Compound  System  Method  Remark  Calculated mean energy of the minority-spin Pb s level in the gap (above the valence band edge) [eV]  Calculated bottom of the minority-spin Pb s level in the gap (above the valence band edge) [eV]  Calculated top of the minority-spin Pb s level in the gap (above the valence band edge) [eV]  Filling of the minority-spin Pb s level in the gap [%]  Share on Pb of the minority-spin Pb s level in the gap [%]
InP (F-43m) with Pb replacing 3.12% of the In atoms (6.1×10²⁰ cm⁻³)  periodically arranged neutral impurities, cell dimensions from r2SCAN+rVV10 for the undoped crystal, no spin-orbit interaction  TASK on r2SCAN geometries  not checked against measurements  1.59  1.46  1.65  0.0  28
Pb-substituted β-Ga2O3 (C2/m, Pb on Ga sites, Pb/(Pb+Ga) = 4.17 at.%, 1.6×10²¹ cm⁻³)  periodically repeated neutral dopants, site with 6 O neighbors and point symmetry m, r2SCAN lattice constants of the pristine host, no SOC  TASK on r2SCAN geometries  not checked against measurements; another form is close in energy, and other methods may prefer it  3.26  3.02  3.34  0.0  40